Simulation summary

| compound | symmetry | theory | remark | highest optical phonon frequency at Γ [cm^-1] |
|---|---|---|---|---|
| SrSc2HfO6 | R3 | r2SCAN | without LO-TO splitting | 683 |